GaGdCl (P-3m1) | r²SCAN+rVV10 | net magnetic moment μ 0.0 μB per atom